(11-20)-oriented rhombohedral CdInAlO4 surface [R3m], 8.3 Å film | SevenNet-l3i5 (machine-learned potential) | E_surf 0.79 J m-2
(1 0 0)-oriented tetragonal SrPd2As2 surface [I4/mmm], 8.7 Å film | MACE-MPA-0 (machine-learned potential) | E_surf 0.72 J m-2
(1 0 0)-oriented FeB-type TiSi surface, 6.5 Å film | DFT-LDA (remark: doubtful: it includes the strain energy of another functional's geometry) | E_surf 2.59 J m-2
(1 1 0)-oriented cubic TaWMo2 surface [Fm-3m], 9.0 Å film | PET-OMat-S (machine-learned potential) | E_surf 2.87 J m-2
(10-10)-oriented wurtzite ZnO surface, 8.5 Å film | DFT (PBE) | E_surf 0.85 J m-2
(1 1 0)-oriented cubic AlAs surface, 12.0 Å film | MACE-MPA-0 (machine-learned potential) | E_surf 0.65 J m-2
(1 1 0)-oriented rutile MgF2 surface [P42/mnm], 13.1 Å film | DFT (PBEsol) | E_surf 0.65 J m-2
(1 0 0)-oriented orthorhombic NiSi surface [Pmmn], 13.3 Å film | r2SCAN+rVV10 | E_surf 1.88 J m-2
In2NSb [R3m], (11-20) surface, 7.8 Å film | PET-OMAD-S (machine-learned potential) | E_surf 0.20 J m-2
(0 1 0)-oriented monoclinic Ba2SrSi6 surface [C2/m], 4.0 Å film | DFT (PBEsol) | E_surf 0.77 J m-2
PdNiSi2 [Pmn21], (100) surface, 5.1 Å film | SevenNet-l3i5 (machine-learned potential) | E_surf 1.42 J m-2
(0 1 0)-oriented orthorhombic Lu2Sc3N5 surface [Immm], 4.6 Å film | PET-OMAD-S+D3(BJ) (machine-learned potential) | E_surf 1.76 J m-2